| Formula | Case | Method | Remark | Result |
|---|---|---|---|---|
| a-SiCN:H (39 at.% H, Si<sub>36</sub>N<sub>22</sub>C<sub>28</sub>H<sub>54</sub>) | one H2O molecule, at one cell's bottleneck, in a ring of 13 Si, 10 C and 3 N atoms, centred 1.92 Å from the nearest atom of the undisturbed glass, closest contact H to H 1.95 Å | PBE0-D3(BJ) on r2SCAN+rVV10 geometries | not checked against measurements; the glass is a bond-switching model; for the intact gas, which may also react with the glass | barrier to permeation (highest point of the easiest path through the glass, relative to the free gas) 0.18 eV; barrier to diffusion (highest point of the easiest path through the glass, relative to the lowest site) 0.72 eV |
| methylated silica glass (SiCOH) with three Si atoms for every two methyl groups (simulation cell Si<sub>27</sub>C<sub>18</sub>O<sub>45</sub>H<sub>54</sub>) | one CO molecule, at one cell's bottleneck, centred 1.86 Å from the nearest atom of the undisturbed glass, closest contact C to H 2.44 Å | r2SCAN on r2SCAN+rVV10 geometries | not checked against measurements; the glass is a bond-switching model | barrier to permeation (highest point of the easiest path through the glass, relative to the free gas) 0.33 eV; barrier to diffusion (highest point of the easiest path through the glass, relative to the lowest site) 0.38 eV |
| amorphous SiC:H with a hydrogen content of 42 at.% (simulation cell Si<sub>40</sub>C<sub>44</sub>H<sub>60</sub>) | one Ar atom | rev-vdW-DF2 on r2SCAN+rVV10 geometries | not checked against measurements; the glass is a bond-switching model; in some cells the top is approximate, as no saddle converged | barrier to permeation (highest point of the easiest path through the glass, relative to the free gas, median over 5 cells) 2.24 eV; barrier to diffusion (highest point of the easiest path through the glass, relative to the lowest site, median over 5 cells) 2.00 eV |
| low-k organosilicate glass (SiCOH) with a 1:3 CH3:Si ratio (Si<sub>30</sub>C<sub>10</sub>O<sub>55</sub>H<sub>30</sub> supercell) | one Xe atom | r2SCAN+rVV10 | not checked against measurements; the glass is a bond-switching model; in some cells the top is approximate, as no saddle converged | barrier to permeation (highest point of the easiest path through the glass, relative to the free gas, median over 5 cells) 0.88 eV; barrier to permeation with zero-point energy (highest point of the easiest path through the glass, relative to the free gas, median over 5 cells) 0.89 eV; barrier to diffusion (highest point of the easiest path through the glass, relative to the lowest site, median over 5 cells) 1.28 eV; barrier to diffusion with zero-point energy (highest point of the easiest path through the glass, relative to the lowest site, median over 5 cells) 1.29 eV |
| BPSG with an atomic ratio B:P:Si = 3:2:14 (modeled as Si<sub>28</sub>B<sub>6</sub>P<sub>4</sub>O<sub>75</sub>) | one N2 molecule, at one cell's bottleneck, in a ring of 5 Si, 2 B and 7 O atoms, centred 1.97 Å from the nearest atom of the undisturbed glass, closest contact N to B 2.59 Å | rev-vdW-DF2 on r2SCAN+rVV10 geometries | not checked against measurements; the glass is a bond-switching model | barrier to permeation (highest point of the easiest path through the glass, relative to the free gas) 1.04 eV; barrier to diffusion (highest point of the easiest path through the glass, relative to the lowest site) 1.20 eV |
| a-AlN | one He atom, at one cell's bottleneck, in a ring of 4 Al and 4 N atoms, centred 1.82 Å from the nearest atom of the undisturbed glass, closest contact He to Al 1.96 Å | PBE0-D3(BJ) on r2SCAN+rVV10 geometries | not checked against measurements; a learned potential made the glass | barrier to permeation (highest point of the easiest path through the glass, relative to the free gas) 2.34 eV; barrier to diffusion (highest point of the easiest path through the glass, relative to the lowest site) 1.75 eV |
| amorphous silicon oxycarbide with 9% C and no H (modelled as Si42C10O64) | one N2 molecule, at one cell's bottleneck, in a ring of 7 Si and 7 O atoms, centred 2.31 Å from the nearest atom of the undisturbed glass, closest contact N to O 2.52 Å | r2SCAN+rVV10 | not checked against measurements; the glass is a bond-switching model; for the intact gas, which may also react with the glass | barrier to permeation (highest point of the easiest path through the glass, relative to the free gas) 0.79 eV; barrier to diffusion (highest point of the easiest path through the glass, relative to the lowest site) 1.09 eV; zero-point correction to the barrier to permeation 0.06 eV |
| a-HfO<sub>2</sub> | one Ar atom, at one cell's bottleneck, in a ring of 4 Hf and 4 O atoms, centred 2.03 Å from the nearest atom of the undisturbed glass, closest contact Ar to O 2.41 Å | rev-vdW-DF2 on r2SCAN+rVV10 geometries | not checked against measurements; a learned potential made the glass; bonds of the glass change; a lower path may be missing | barrier to permeation (highest point of the easiest path through the glass, relative to the free gas) 4.27 eV; barrier to diffusion (highest point of the easiest path through the glass, relative to the lowest site) 2.68 eV |
| hydrogenated amorphous carbon (a-C:H) with 36% H (modelled as C96H54) | one Xe atom, at one cell's bottleneck, in a ring of 17 C atoms, centred 1.47 Å from the nearest atom of the undisturbed glass, closest contact Xe to H 2.27 Å | r2SCAN+rVV10 | not checked against measurements; the glass is a bond-switching model | barrier to permeation (highest point of the easiest path through the glass, relative to the free gas) 4.52 eV; barrier to diffusion (highest point of the easiest path through the glass, relative to the lowest site) 4.01 eV; zero-point correction to the barrier to permeation 0.02 eV |
| a-SiO<sub>2</sub> (normal density, bond-switching model) | one N2 molecule, at one cell's bottleneck, in a ring of 10 Si and 10 O atoms, centred 2.62 Å from the nearest atom of the undisturbed glass, closest contact N to O 2.61 Å | PBE0-D3(BJ) on r2SCAN+rVV10 geometries | the same calculation in r2SCAN+rVV10 missed its lab check on average over such films; the glass is a bond-switching model | barrier to permeation (highest point of the easiest path through the glass, relative to the free gas) 0.31 eV; barrier to diffusion (highest point of the easiest path through the glass, relative to the lowest site) 0.61 eV |
| a-SiO<sub>2</sub> with OH:Si = 1:6 (Si<sub>36</sub>O<sub>75</sub>H<sub>6</sub> cell) | one Kr atom | PBE0-D3(BJ) on r2SCAN+rVV10 geometries | not checked against measurements; the glass is a bond-switching model | barrier to permeation (highest point of the easiest path through the glass, relative to the free gas, median over 5 cells) 1.42 eV; barrier to diffusion (highest point of the easiest path through the glass, relative to the lowest site, median over 5 cells) 1.77 eV |
| amorphous SiOCN (hydrogen content 11 at.%, cell composition Si<sub>40</sub>O<sub>40</sub>N<sub>18</sub>C<sub>10</sub>H<sub>14</sub>) | one N2 molecule | rev-vdW-DF2 on r2SCAN+rVV10 geometries | not checked against measurements; the glass is a bond-switching model; for the intact gas, which may also react with the glass | barrier to permeation (highest point of the easiest path through the glass, relative to the free gas, median over 5 cells) 0.96 eV; barrier to diffusion (highest point of the easiest path through the glass, relative to the lowest site, median over 5 cells) 1.26 eV |
| a-Si<sub>2</sub>N<sub>2</sub>O | one N2 molecule, at one cell's bottleneck, in a ring of 6 Si, 5 N and 1 O atoms, centred 1.88 Å from the nearest atom of the undisturbed glass, closest contact N to O 2.18 Å | r2SCAN+rVV10 | not checked against measurements; a learned potential made the glass; for the intact gas, which may also react with the glass | barrier to permeation (highest point of the easiest path through the glass, relative to the free gas) 3.22 eV; barrier to diffusion (highest point of the easiest path through the glass, relative to the lowest site) 3.56 eV; zero-point correction to the barrier to permeation 0.07 eV |
| Si<sub>22</sub>C<sub>22</sub>O<sub>33</sub>H<sub>66</sub> model of organosilicate glass (SiCOH) with a methyl-to-silicon ratio of 1 | one HCl molecule, at one cell's bottleneck, centred 1.94 Å from the nearest atom of the undisturbed glass, closest contact H to O 1.60 Å | PBE0-D3(BJ) on r2SCAN+rVV10 geometries | not checked against measurements; the glass is a bond-switching model; a lower path may be missing | barrier to permeation (highest point of the easiest path through the glass, relative to the free gas) 0.35 eV; barrier to diffusion (highest point of the easiest path through the glass, relative to the lowest site) 0.68 eV |
| amorphous SiBCN (hydrogen content 8 at.%, cell composition Si<sub>28</sub>B<sub>24</sub>N<sub>54</sub>C<sub>8</sub>H<sub>10</sub>) | one CO molecule, at one cell's bottleneck, in a ring of 4 Si, 4 B, 2 C and 6 N atoms, centred 1.84 Å from the nearest atom of the undisturbed glass, closest contact O to H 1.88 Å | PBE0-D3(BJ) on r2SCAN+rVV10 geometries | not checked against measurements; the glass is a bond-switching model; for the intact gas, which may also react with the glass | barrier to permeation (highest point of the easiest path through the glass, relative to the free gas) 0.84 eV; barrier to diffusion (highest point of the easiest path through the glass, relative to the lowest site) 1.28 eV |
| a-Si<sub>4</sub>O<sub>5</sub>N<sub>2</sub> | one Xe atom, at one cell's bottleneck, in a ring of 9 Si, 2 N and 7 O atoms, centred 1.84 Å from the nearest atom of the undisturbed glass, closest contact Xe to O 2.61 Å | rev-vdW-DF2 on r2SCAN+rVV10 geometries | not checked against measurements; a learned potential made the glass | barrier to permeation (highest point of the easiest path through the glass, relative to the free gas) 4.85 eV; barrier to diffusion (highest point of the easiest path through the glass, relative to the lowest site) 4.47 eV |
| a-SiN:H with 20 at.% H (Si<sub>44</sub>N<sub>62</sub>H<sub>26</sub> model) | one NH3 molecule, at one cell's bottleneck, in a ring of 8 Si and 8 N atoms, centred 1.26 Å from the nearest atom of the undisturbed glass, closest contact H to N 1.48 Å | rev-vdW-DF2 on r2SCAN+rVV10 geometries | not checked against measurements; the glass is a bond-switching model; for the intact gas, which may also react with the glass | barrier to permeation (highest point of the easiest path through the glass, relative to the free gas) 1.81 eV; barrier to diffusion (highest point of the easiest path through the glass, relative to the lowest site) 2.88 eV |
| hydrogenated amorphous silicon, with 10% H (modelled as H12Si108) | one Ar atom, at one cell's bottleneck, in a ring of 12 Si atoms, centred 2.18 Å from the nearest atom of the undisturbed glass, closest contact Ar to Si 2.61 Å | rev-vdW-DF2 on r2SCAN+rVV10 geometries | not checked against measurements; a learned potential made the glass | barrier to permeation (highest point of the easiest path through the glass, relative to the free gas) 4.86 eV; barrier to diffusion (highest point of the easiest path through the glass, relative to the lowest site) 4.75 eV |
| a-SiCN:H (21 at.% H, Si<sub>46</sub>N<sub>32</sub>C<sub>26</sub>H<sub>28</sub>) | one CO molecule, at one cell's bottleneck, centred 1.66 Å from the nearest atom of the undisturbed glass, closest contact C to H 1.96 Å | PBE0-D3(BJ) on r2SCAN+rVV10 geometries | not checked against measurements; the glass is a bond-switching model; for the intact gas, which may also react with the glass; the gas reacts beyond the saddle | barrier to permeation (highest point of the easiest path through the glass, relative to the free gas) 1.25 eV; barrier to diffusion (highest point of the easiest path through the glass, relative to the lowest site) 1.58 eV |
| Si<sub>36</sub>F<sub>8</sub>O<sub>68</sub> model of FSG (SiOF) containing 7 atom % F | one NH3 molecule, at one cell's bottleneck, in a ring of 8 Si and 8 O atoms, centred 1.71 Å from the nearest atom of the undisturbed glass, closest contact H to O 2.15 Å | r2SCAN+rVV10 | not checked against measurements; the glass is a bond-switching model; a lower path may be missing | barrier to permeation (highest point of the easiest path through the glass, relative to the free gas) 0.45 eV; barrier to diffusion (highest point of the easiest path through the glass, relative to the lowest site) 1.06 eV; zero-point correction to the barrier to permeation 0.11 eV |
| a-Ta<sub>2</sub>O<sub>5</sub> | one H2 molecule, at one cell's bottleneck, in a ring of 5 Ta and 5 O atoms, centred 1.48 Å from the nearest atom of the undisturbed glass, closest contact H to O 2.12 Å | PBE0-D3(BJ) on r2SCAN+rVV10 geometries | not checked against measurements; a learned potential made the glass | barrier to permeation (highest point of the easiest path through the glass, relative to the free gas) 0.95 eV; barrier to diffusion (highest point of the easiest path through the glass, relative to the lowest site) 1.04 eV |
| amorphous organosilica (SiCOH) with a quarter of its siloxane linkages replaced by Si-CH<sub>2</sub>-Si (represented by Si<sub>32</sub>C<sub>16</sub>O<sub>48</sub>H<sub>32</sub>) | one HF molecule, at one cell's bottleneck, in a ring of 7 Si, 1 C and 6 O atoms, centred 2 Å from the nearest atom of the undisturbed glass, closest contact H to O 1.45 Å | r2SCAN+rVV10 | not checked against measurements; the glass is a bond-switching model | barrier to permeation (highest point of the easiest path through the glass, relative to the free gas) 0.19 eV; barrier to diffusion (highest point of the easiest path through the glass, relative to the lowest site) 0.77 eV; zero-point correction to the barrier to permeation 0.09 eV |
| amorphous Nb2O5 | one Ar atom, at one cell's bottleneck, in a ring of 6 Nb and 6 O atoms, centred 2.04 Å from the nearest atom of the undisturbed glass, closest contact Ar to O 2.71 Å | rev-vdW-DF2 on r2SCAN+rVV10 geometries | not checked against measurements; a learned potential made the glass; bonds of the glass change | barrier to permeation (highest point of the easiest path through the glass, relative to the free gas) 0.99 eV; barrier to diffusion (highest point of the easiest path through the glass, relative to the lowest site) 1.22 eV |